* Ti3O5 in C2/m: r2SCAN density ρ 4.36 g/cm3, E_hull (compound itself excluded from the hull) 22 meV/atom, cohesive energy per atom 6.74 eV atom⁻¹, N(EF) 0.37 per eV per atom; vs experiment: Ti3O5 (monoclinic, C2/m): density = 4.24 g/cm³ (theoretical density), cohesive energy = 6.5978 eV per atom (0 K)
* BeZnSnGeAs4 in I-4: r2SCAN density ρ 5.24 g/cm3, E_hull (compound itself excluded from the hull) 12 meV/atom, cohesive energy per atom 3.21 eV atom⁻¹
* La2NiS in Cmcm: r2SCAN density ρ 6.17 g/cm3, E_hull (compound itself excluded from the hull) 48 meV/atom, cohesive energy per atom 5.17 eV atom⁻¹, N(EF) 0.73 per eV per atom
* ordered HgTa0.5Nb0.5HS2 in P-6m2: r2SCAN+rVV10 density ρ 7.59 g/cm3, E_hull (compound itself excluded from the hull) 20 meV/atom, cohesive energy per atom 4.14 eV atom⁻¹
* lutetium lithium fluoride in P21/c: r2SCAN density ρ 6.32 g/cm3, E_hull (compound itself excluded from the hull) 62 meV/atom, cohesive energy per atom 5.52 eV atom⁻¹; vs experiment: LiLuF4 (I41/a): density = 6.15 g/cm³
* TiTa3S8 in P2/m: vdW-DF-cx density ρ 6.27 g/cm3, E_hull (compound itself excluded from the hull) 10 meV/atom, N(EF) 0.37 per eV per atom
* Cu3CoRh2O6 in C2/m: r2SCAN+U density ρ 6.87 g/cm3, E_hull (compound itself excluded from the hull) 12 meV/atom
* HgZnI4 in I-4: LDA density ρ 6.04 g/cm3, E_hull (compound itself excluded from the hull) 0 meV/atom
* Nb5ReNi2B6 in Amm2: r2SCAN density ρ 9.03 g/cm3, E_hull (compound itself excluded from the hull) 29 meV/atom, cohesive energy per atom 6.83 eV atom⁻¹, N(EF) 0.36 per eV per atom
* CuInHfS3 in Cmcm: r2SCAN density ρ 5.99 g/cm3, E_hull (compound itself excluded from the hull) 38 meV/atom, cohesive energy per atom 4.69 eV atom⁻¹
* Cs2PbSbF in R3m: r2SCAN+rVV10 density ρ 5.69 g/cm3, E_hull (compound itself excluded from the hull) 38 meV/atom, cohesive energy per atom 3.06 eV atom⁻¹
* Ga3Ir4As3Se6 in R-3: r2SCAN+rVV10 density ρ 8.79 g/cm3, E_hull (compound itself excluded from the hull) 151 meV/atom, cohesive energy per atom 4.53 eV atom⁻¹
* potassium tetratitanate in C2/m: r2SCAN+U density ρ 3.50 g/cm3, E_hull (compound itself excluded from the hull) 1 meV/atom
* Hf2Ti4Os5Hg in P4/mmm: PBEsol density ρ 14.91 g/cm3, N(EF) 0.43 per eV per atom
* NbZn2Ga in Cmcm: r2SCAN density ρ 8.00 g/cm3, E_hull (compound itself excluded from the hull) 157 meV/atom, cohesive energy per atom 3.21 eV atom⁻¹, N(EF) 0.22 per eV per atom
* arsenious sulfide in C2/c: r2SCAN+rVV10 density ρ 3.29 g/cm3, E_hull (compound itself excluded from the hull) 13 meV/atom, cohesive energy per atom 3.23 eV atom⁻¹; vs experiment: As2S3 (phase not stated): density = 3.5 g/cm³, cohesive energy = 3.32 eV per atom (heats of formation)
* Co3Pt in Pmmn: r2SCAN density ρ 12.87 g/cm3, E_hull (compound itself excluded from the hull) 21 meV/atom, cohesive energy per atom 5.03 eV atom⁻¹, N(EF) 0.51 per eV per atom
* cesium metaniobate in P-421c: r2SCAN density ρ 4.14 g/cm3, E_hull (compound itself excluded from the hull) 116 meV/atom, cohesive energy per atom 5.74 eV atom⁻¹
* GeBrCl2 in C2/c: r2SCAN+rVV10 density ρ 3.72 g/cm3, E_hull (compound itself excluded from the hull) 250 meV/atom, cohesive energy per atom 2.72 eV atom⁻¹, N(EF) 0.50 per eV per atom
* FeAlN2 in I-42d: r2SCAN density ρ 4.26 g/cm3, cohesive energy per atom 5.29 eV atom⁻¹
* 1T-palladium disulfide: optB86b-vdW density ρ 5.49 g/cm3, E_hull (compound itself excluded from the hull) 50 meV/atom, N(EF) 0.34 per eV per atom; vs experiment: PdS2 (Pbca): density = 4.75 g/cm³
* Bi2ThO4F2 in C2/c: r2SCAN density ρ 8.80 g/cm3, E_hull (compound itself excluded from the hull) 37 meV/atom, cohesive energy per atom 5.28 eV atom⁻¹
* Nd2HPO2 in Cmcm: r2SCAN+D4 density ρ 5.95 g/cm3, E_hull (compound itself excluded from the hull) 36 meV/atom
* HfTaP2 in Imm2: r2SCAN density ρ 10.36 g/cm3, E_hull (compound itself excluded from the hull) 136 meV/atom, cohesive energy per atom 6.37 eV atom⁻¹, N(EF) 0.52 per eV per atom